Formula, Space group, System, Method, Work function [eV]
orthorhombic Y3Co(001) slab, "Pnma, No. 62", film thickness 6.2 Å, r²SCAN+rVV10, 3.26
orthorhombic Ru3Ga2Al(100) slab, "Cmmm, No. 65", film thickness 8.4 Å, DFT-r2SCAN, 4.72